Calculated properties

* Ge(100)-(2×1):H with one H per dimer atom versus amorphous SiO2 with 4.1 OH nm⁻², initial uptake of HfCl4 with no inhibitor, p_precursor = 10 Pa: transition-state theory on HSE06-D3(BJ)//r2SCAN+rVV10 (no better than guessing on published processes) (remark: r2SCAN+rVV10 missed its lab check on sticking probabilities; first steps on ideal surfaces, not a film's selectivity; one patch of a glass that a learned potential made; the limits are for a further step that takes 1 s or no time; the slab has a lower form; this approach missed its lab check on selectivity) lower limit of log10 of the uptake rate on H-terminated Ge over that on SiO2 (150 °C) -12.2, lower limit of log10 of the uptake rate on H-terminated Ge over that on SiO2 (250 °C) -10.5, upper limit of log10 of the uptake rate on H-terminated Ge over that on SiO2 (150 °C) -10.5, upper limit of log10 of the uptake rate on H-terminated Ge over that on SiO2 (250 °C) -9.3